Formula; Case; Theory; Remark; Result
α-quartz SiO2; C-C pair (C_Si–C_Si), charge +1, spin 1/2, about C1 symmetry, nucleus: O with 1 Si at 1.66 Å, with the most spin; r2SCAN on HSE06 geometries; in a test radical the isotropic part was over 25% off the all-electron value; "isotropic ¹⁷O hyperfine constant A_iso -92.6 MHz; ¹⁷O axial hyperfine parameter b with A∥ = a + 2b -134 MHz"
monoclinic HfO2; F-F pair (F_O–F_O), charge -1, spin 1/2, on the O site with 3 Hf at a mean 2.08 Å and the O site with 3 Hf at a mean 2.08 Å, about C1 symmetry, nucleus: O with 3 Hf at 2.02 to 2.09 Å, 3.64 Å from the atom with the most spin; DFT-HSE06; -; "isotropic ¹⁷O hyperfine constant A_iso -13.1 MHz; ¹⁷O axial hyperfine parameter b with A∥ = a + 2b -4.83 MHz; ¹⁷O quadrupolar coupling constant C_Q 1.01 MHz; η_EFG 0.33; Voronoi spin population of the atom 0.062 electrons; s-projected spin magnetization within the atom's PAW sphere 0.002 electrons"